Calculated properties

- O vacancy at the 180° domain wall on (010) in polar orthorhombic (Pca2₁) Hf0.5Zr0.5O2, with the tetragonal pattern kept and the polar layers in register, cations ordered in planes that alternate along c, at +1% biaxial strain across the polar axis, charge 0, defect at (0.25, 0.75, 0.25) of the non-polar parent's cell, 3-fold O site, one defect per 53 Å² of wall: r²SCAN on r²SCAN+rVV10 geometries (remark: not checked against measurements) binding energy to the wall (positive if they attract) 0.068 eV, size of its energy difference between the two domains 0.020 eV
- gas-phase dissociation Zr(allyl)Cl3 → ZrCl3 + allyl: r²SCAN-D4//ωB97X-D3(BJ) (remark: not checked against measurements) bond dissociation energy at 0 K 2.57 eV
- dissociation of Ta(NH)Br5* into Ta(NH)Br4* and Br* on N-terminated ε-TaN(10-11): harmonic transition-state theory on r²SCAN+rVV10//rev-vdW-DF2 (remark: the same calculation in rev-vdW-DF2 missed its lab check on barriers) log10 of the forward rate constant in s⁻¹ (200 °C) 12.0, log10 of the forward rate constant in s⁻¹ (300 °C) 12.1, log10 of the forward rate constant in s⁻¹ (400 °C) 12.1, log10 of the backward rate constant in s⁻¹ (300 °C, per site at unit coverages) -15.9
- SiBr4 adsorbed on Si(100)-(2×1), with one OH and one H on each dimer, and every OH on the same side of the row, coverage 0.85 per nm², intact: ωB97M-V//r²SCAN+rVV10 (remark: not checked against measurements) adsorption energy (negative if bound) -0.53 eV
- H interstitial in amorphous In-Zn-O (In:Zn = 1:2), averaged over sites: DD-PBE0 (remark: a learned potential made the glass; not checked against measurements; only 5 of 28 sites gave a value; in r2SCAN it would probably ionise first at some sites; a larger cell would probably lower r2SCAN's barrier at most sites) lowest single-hop barrier (charge -1, from H on metal to a hydroxyl) 1.06 eV
- one Nb atom on defect-free freestanding single-layer 1H-NbS2, as adsorbed: rev-vdW-DF2 Bader charge of Nb 1.23 e, Hirshfeld moment of Nb 0.00 μB, net spin moment 0 μB, shortest Nb-S distance 2.28 Å, shortest Nb-Nb distance 2.99 Å
- H atom transfer from adsorbed CH3CH to the Si-terminated (112) surface of tetragonal MoSi2, leaving CH3C*: rev-vdW-DF2 C-H distance in the transition state (breaking bond) 1.66 Å, magnitude of the transition state's imaginary frequency (rigid slab) 849 cm-1, net Bader charge on the adsorbate in the transition state -1.58 e, zero-point correction to the forward barrier -0.14 eV
- isolated slab of 4 cation layers cleaved from bulk α-Ga2O3 (corundum, R-3c) along the (11-20) plane, pristine surface, indexed using lattice parameters 5.0, 5.0 and 13.4 Å: r²SCAN+rVV10 (remark: not checked against measurements; it may have no barrier to the lower form; only metastable) mean bond length in cation layer 1 (counted from the face with the higher vacuum level) 1.938 Å, mean bond length in cation layer 2 (counted from the face with the higher vacuum level) 1.983 Å, mean bond length in cation layer 3 (counted from the face with the higher vacuum level) 1.966 Å, mean bond length in cation layer 4 (counted from the face with the higher vacuum level) 1.931 Å
- SF4/fluorinated m-HfO2(-111) (18.3 F nm⁻²), coverage 0.76 per nm², reacted: split into SF3 (unbound) and F (on Hf), 1 S-F bond opened: HSE06-D3//r²SCAN+rVV10 (remark: not checked against measurements; the surface is metastable, as it has a lower form; other products may be lower) reactive adsorption energy from the gas (negative if exothermic) -0.94 eV
- RhAl (Pm-3m, cubic), Rh lattice sites left vacant at random, concentration 6% on the rhodium sublattice, 2.8 per 100 sites overall: DFT-PBEsol density 7.90 g/cm³, volume change from the perfect crystal with as many sites (uncertain by 0.5 points or more) -0.6 %
- Zn at the bcc-Mo Σ17 (530)[001] symmetric tilt grain boundary, one solute per 0.87 nm² of boundary area: DFT-PBEsol (remark: only its sign in r2SCAN was checked against measurements) Rice-Wang change in the work of separation per solute atom (negative if embrittling) (solute at its most stable site on either fracture surface) -1.33 eV
- β-Si3N4 (P63/m), O on N's site next to Si on N's site, charge -1, C1 symmetry, atom: the defect's O, with 2 Si as neighbours: RPBE at r²SCAN's lattice single-atom (Einstein) wavenumber (stiffest axis, with all other atoms held) 926 cm-1
- bond cleavage in isolated GeH3(SiH3)⁻ giving GeH3⁻ + SiH3: ωB97M-V//ωB97X-D3(BJ) (remark: not checked against measurements; the ion is at best metastable) dissociation energy at 0 K 1.05 eV
- zinc-blende GeSi (F-43m, cubic), Al substitutional on Ge (AlGe): r²SCAN with HSE06 band edges (remark: this method missed its lab check) highest stable charge 0.00 e, lowest stable charge -1 e
- aqueous-phase scission of the Si-O linkage by HF in the Si(OSiH3)(CH3)2-OSiH3 cluster representing a low-κ SiCOH dielectric, explicit solvation by 3 further H2O, 1 mol dm⁻³ etchant, by an associative mechanism: ωB97M-V/SMD//B3LYP-D4 (remark: this method missed its lab check) Gibbs energy of the reactant complex relative to the separated reactants (25 °C) 30.1 kJ/mol, Gibbs energy of the first transition state relative to the separated reactants (Si-F forms and 2 H transfers, 25 °C) 87.8 kJ/mol, Gibbs energy of the intermediate relative to the separated reactants (adduct, 25 °C) 80.5 kJ/mol, Gibbs energy of the second transition state relative to the separated reactants (Si-O breaks and 2 H transfers, 25 °C) 89.6 kJ/mol, Gibbs energy of the product complex relative to the separated reactants (25 °C) 22.1 kJ/mol
- amorphous TiO2 with 4.1 OH per 100 Å² of surface, reaction O-[C4H12NSi]* + Hf(NMe2)4 → O-Hf(NMe2)3* + [C4H12NSi]NMe2* (Hf(NMe2)4 = tetrakis(dimethylamido)hafnium) at a full inhibitor layer of bis(dimethylamino)dimethylsilane (bound by SiMe2(NMe2)2 + H* → SiC4H12N* + C2H7N; 2.0 per nm²), surface cell area 1.46 nm²: HSE06-D3(BJ)//r²SCAN+rVV10 (remark: not checked against measurements; one patch of a glass that a learned potential made) reaction energy (from the separated reactants to the adsorbed products) -0.77 eV
- the Σ3 (112)[1-10] symmetric tilt grain boundary in fluorite CoSi2: DFT-r2SCAN (remark: not checked against measurements) grain boundary energy 0.712 J/m², excess volume per area 0.14 Å
- surface reaction CHC_ads → CH_ads + C_ads at the Hf/N-terminated (100) surface of HfN: rev-vdW-DF2 (remark: the program warned about an electronic state) C-C distance in the transition state (breaking bond) 2.46 Å, magnitude of the transition state's imaginary frequency (rigid slab) 348 cm-1, net Bader charge on the adsorbate in the transition state -1.28 e, zero-point correction to the forward barrier -0.06 eV
- the gas-phase dissociation Ni(MeCp)(OH)⁺ → Ni(OH)⁺ + MeCp: ωB97M-V//ωB97X-D3(BJ) (remark: not checked against measurements; spin-contaminated) dissociation energy at 0 K 3.88 eV
- single gas-phase pair of neutral Br and Pb atoms, pair energy minus the sum of the isolated-atom energies, lowest state found: scalar-relativistic Hartree-Fock (remark: not checked against measurements; lacks spin-orbit coupling, which matters here) interaction energy (1.1 Å apart) 166.5 eV, interaction energy (1.2 Å apart) 109.8 eV, interaction energy (1.3 Å apart) 73.46 eV, interaction energy (1.4 Å apart) 49.43 eV, interaction energy (1.5 Å apart) 33.11 eV, interaction energy (1.6 Å apart) 21.87 eV
- an isolated pair of neutral Mg and Ar atoms, lowest electronic state found: scalar-relativistic r²SCAN energy of the next electron configuration found above the lowest (0.3 Å apart) 0.02 eV, energy of the next electron configuration found above the lowest (0.35 Å apart) 0.21 eV, energy of the next electron configuration found above the lowest (0.4 Å apart) 0.48 eV, energy of the next electron configuration found above the lowest (0.45 Å apart) 0.44 eV, energy of the next electron configuration found above the lowest (0.5 Å apart) 0.20 eV, energy of the next electron configuration found above the lowest (0.6 Å apart) 0.47 eV
- an isolated pair of neutral Mg and Co atoms, lowest electronic state found, relative to the separate atoms: scalar-relativistic Hartree-Fock (remark: not checked against measurements) interaction energy (1.6 Å apart) 7.462 eV, interaction energy (1.8 Å apart) 4.783 eV, interaction energy (2 Å apart) 3.272 eV, interaction energy (2.2 Å apart) 2.124 eV
- gaseous BMe(NMe2), name: (dimethylamido)(methyl)boron: r²SCAN-D4//ωB97X-D3(BJ) (remark: not checked against measurements) vertical ionization energy 7.11 eV, adiabatic ionization energy 5.80 eV
- amorphous InGaZnO4 of low density (4.75 g/cm³), O atom (bonded to 1 In and 2 Zn at 1.86 to 2.00 Å), defect-free, quenched sample 6: DFT-r2SCAN (remark: such values missed their lab check; a learned potential made the glass) quadrupole coupling C_Q of ¹⁷O 4.71 MHz, field-gradient asymmetry η 0.77